First-principles data

formula, space group, theory, "near-Fermi-level density of states (DOS, window half-width ≈ 0.4 eV) [states/eV per atom]"
orthorhombic Pd2RuPtSi8, Pmm2, DFT-PBEsol, 0.233